formula, symmetry, method, remark, highest optical phonon frequency at Γ [cm^-1]
rhombohedral WNbCSi, R3m, MACE-MPA-0 (machine-learned potential), without LO-TO splitting, 431